Compound & Case & Method & Remark & Result \\
\hline
α-cristobalite SiO2(101) with 4.9 single silanols per nm² & reaction In-O-H* + InMe3 → In-O-InMe2* + CH4 (next cycle's ligand exchange; following O-H* + InMe3 → O-InMe2* + CH4 and then O-InMe2* + H2O → O-InMe(OH)* + CH4 and then O-InMe(OH)* + H2O → O-In(OH)2* + CH4; the grafted In is bonded to one O and one OH of the surface), 1.63 nm² cell & RPBE//r2SCAN+rVV10 & not checked against measurements; other bonds change too; the reference surface relaxed to a lower form; the starting fragment isn't quite the equation's & energy of reaction ΔE$_{r}$ (reactants and products both separated) -1.17 eV; ΔE$_{rxn}$ from separated reactants to products still adsorbed on the surface -1.04 eV; desorption energy of the gas-phase product -0.13 eV \\
dissociation step *HCOOH → *HCO + *OH on the (100) facet of Ir & - & rev-vdW-DF2 & not checked against measurements & ΔE$_{rxn}$ (species adsorbed separately) -0.74 eV \\
H atom transfer from adsorbed CH$_{3}$CH(CH$_{3}$)NC(CH$_{3}$)NC(CH$_{3}$)CH$_{3}$ to the Al-terminated NiAl(100) surface, leaving CH$_{3}$CH(CH$_{2}$)NC(CH$_{3}$)NC(CH$_{3}$)CH$_{3}$* & - & optB88-vdW//rev-vdW-DF2 & not checked against measurements & ΔE$_{rxn}$ (species adsorbed separately) -0.63 eV \\
surface reaction ZrBr$_{4}$* + AlH$_{3}$* → AlH$_{3}$Br* + ZrBr$_{3}$* on Al-terminated D0_23-ZrAl$_{3}$(110) & - & r2SCAN+rVV10//rev-vdW-DF2 & this method puts whole depositions too far uphill & ΔE$_{rxn}$ (species adsorbed separately) 0.76 eV \\
H-precovered AlN(000$\bar{1}$) & reaction Mg(C5H5)2(g) + H* → MgC5H5* + C5H6(g) (exchange with a surface group; the molecule's C atom bonds to the surface group's H atom, and the rest of the molecule stays on the surface) at a surface N atom, θ_H = 0.75 ML, cell area 1.00 nm² & RPBE//r2SCAN+rVV10 & not checked against measurements & reaction energy to the adsorbed product state, referenced to the separated reactants, before desorption 0.52 eV; desorption energy of the gaseous product -0.25 eV \\
transfer of one hydrogen atom from Si$_{3}$H$_{8}$* to the surface, leaving SiH$_{3}$SiH$_{2}$SiH$_{2}$*, on CoSi(100) (Co/Si-terminated, 3.4 preadsorbed CH$_{2}$CHCH$_{2}$/nm²) & surface cell area 1.17 nm² & rev-vdW-DF2 & not checked against measurements; the layer rearranges into a higher form than its reference, and a lower one may exist; it may split as it lands & ΔE$_{rxn}$ (species adsorbed separately) 0.04 eV \\
the reaction AlH* → Al* + H* on Al/Cu-terminated θ-CuAl2(101) & - & rev-vdW-DF2 & this method puts whole depositions too far uphill & ΔE$_{rxn}$ (species adsorbed separately) -0.29 eV \\
CH$_{3}$CH(CH$_{3}$)CH$_{3}$* dissociation to CH$_{3}$CH(CH$_{2}$)CH$_{3}$* + H* on the RuAl(110) surface exposing both Al and Ru & - & rev-vdW-DF2 & not checked against measurements & ΔE$_{rxn}$ (species adsorbed separately) -0.17 eV \\
otherwise clean Ge(001)-2×1 under −1.5% in-plane strain & reaction SiH3* → SiH2* + H* (decomposition of an adsorbed fragment; the group's H moves to a surface Ge atom that is two bonds from its site, and its Si atom bonds to a surface Ge atom that is two bonds from its site) at the two atoms of one dimer (Ge-SiH3 and Ge-H), 2.48 nm² surface cell & RPBE//r2SCAN+rVV10 & not checked against measurements; a state with two lone dangling bonds may have a lower, spin-polarized form & energy change of the reaction 0.54 eV \\
Si(CH$_{3}$)$_{3}$(OC(CH$_{3}$)(CHC(CH$_{3}$)(O)))* → Si(CH$_{3}$)$_{2}$(OC(CH$_{3}$)(CHC(CH$_{3}$)(O)))* + CH$_{3}$* on the Ni(111) surface & - & RPBE//rev-vdW-DF2 & not checked against measurements & ΔE$_{rxn}$ (species adsorbed separately) 0.10 eV \\
Ta(NH$_{3}$)I$_{5}$*-to-Ta(NH$_{2}$)(HI)I$_{4}$* step on an ε-TaN(10$\bar{1}$1) slab terminated by N atoms & - & rev-vdW-DF2 & this method puts whole depositions too far uphill & ΔE$_{rxn}$ (species adsorbed separately) 1.38 eV \\
ZnF2(110) with one added ZnF2 unit & ligand transfer F* + AlCl(CH3)2 → CH3* + AlFCl(CH3), which hands CH3 to the added Zn atom (originally bonded to 5 F), 1.65 nm² cell & rev-vdW-DF2//r2SCAN+rVV10 & not checked against measurements; a surface atom is also pulled from its site & reaction energy at infinite separation of both reactants and products -0.98 eV; reaction energy to the adsorbed products, referenced to the separated reactants, excluding desorption -2.66 eV; product desorption energy 1.67 eV \\